DFT results

compound	space group	case	theory	isotropic surface stress f (tensile positive) [N/m]
Sr6NbO8	Fm-3m	(110) surface, ending in half a plane of Sr over 2 O	DFT-r2SCAN	0.3
B2 S6 Sr3 (10-1) surface	C2/c	S-terminated, with Sr beneath	DFT-r2SCAN	0.2
V2Al5Ge5 (vanadium aluminum germanide)	Cmcm	(001) facet, Al-terminated, with Ge beneath	DFT-r2SCAN	2.1
Be2C	Fm-3m	(110) surface, ending in half a plane of Be2C over Be2C	DFT-r2SCAN	1.9
ErMn2Si2 (erbium manganese silicide)	I4/mmm	(103) facet, Mn-terminated, with Si beneath	DFT-r2SCAN	-0.5
ScGeSe	P4/nmm	(001) surface, ending in Se over Sc	DFT-r2SCAN	2.9
Rb2Pb(SeO4)2	R-3m	(0001) surface, ending in Rb over 3 O	DFT-r2SCAN	0.2
Sc3IrGa3Si2 (scandium iridium gallium silicide)	P-62m	(10-11) facet, terminated by a half-occupied layer of Ga, with Sc beneath	DFT-r2SCAN	0.9
BaNb5O8	P4/m	(110) surface, ending in O (out of NbO2) over NbO (out of NbO2), NbO2 and BaNb	DFT-r2SCAN	1.5
intermetallic Mg13Al14 (100) surface	Im-3m	Al-terminated, with 4 Al beneath	DFT-r2SCAN	0.7
V5Ge3	I4/mcm	(101) surface, ending in V over Ge	DFT-r2SCAN	0.8
P1 S4 V1 (11-1) surface	C2/m	S-terminated, with S, P and V beneath	r2SCAN+rVV10	0.3